First-principles data

## gray arsenic [R3̄m], (0001) face
optB86b-vdW results
work function: 4.6 eV
experiment: As (R-3m): work function 4.8 eV

## orthorhombic Y₂In [Pnma], (013) face
r2SCAN results
work function: 3.5 eV

## orthorhombic ZrPd₂Zn [Pmmn], (100) face
r2SCAN results
work function: 4.2 eV

## YPdAl [Pnma], (210) surface
r2SCAN results
work function: 3.6 eV

## rhombohedral Hf₃Rh₄ [R3̄], (32̄1̄2) face
r2SCAN results
work function: 4.3 eV

## monoclinic Fe₅Al₄Si [C2/m], (010) face
r2SCAN results
work function: 4.4 eV

## rhombohedral Ge₃Te₄ [R3̄m], (011̄5) face
r2SCAN+rVV10 results
work function: 4.7 eV

## hexagonal LaRh₃Ga₂ [P6/mmm], (202̄1) face
r2SCAN results
work function: 4.0 eV

## tetragonal NiPdAl₂ [P4/mmm], (102) face, ISPIN = 1
r2SCAN results
work function: 4.8 eV

## trigonal BaAl₂Ge₂ [P3̄m1], (101̄2) face
r2SCAN results
work function: 2.7 eV

## hexagonal HoCuAl [P6̄2m], (101̄0) face
r2SCAN results
work function: 3.2 eV

## tetragonal Nb₃B₂ [P4/mbm], (111) face
PBEsol results
work function: 4.4 eV
experiment: Nb3B2 (P4/mbm): work function 3.35 eV (extrapolated to 0 K from linear high-temperature dependence)